First-principles data

With r²SCAN, we obtain for the 197Au Mössbauer parameters of Mg4Pd2CuAu (R-3m, no. 166) a ΔE_Q(Au) of -0.10 mm/s, an electric field gradient V_zz at Au of -0.94 ×10²¹ V/m² and an electric field gradient asymmetry η at the gold nucleus of 0.00.
With r²SCAN, we obtain for the 197Au Mössbauer parameters of PdAuGa3 (Immm, no. 71) a ΔE_Q(Au) of -0.68 mm/s, an electric field gradient V_zz at Au of -6.08 ×10²¹ V/m² and an electric field gradient asymmetry η at the gold nucleus of 0.61.
With r2SCAN+rVV10, we obtain for the 197Au Mössbauer spectrum of AuGa5Te8 (C2) a ΔE_Q(Au) of 0.24 mm/s, an electric field gradient V_zz at Au of 2.19 ×10²¹ V/m² and an electric field gradient asymmetry η at the gold nucleus of 0.40.
Calculations on the 197Au Mössbauer spectrum of Ti3Ru2Au (P4/mmm) with r²SCAN yield a ΔE_Q(Au) of -0.27 mm/s, an electric field gradient V_zz at Au of -2.56 ×10²¹ V/m² and an electric field gradient asymmetry η at the gold nucleus of 0.00.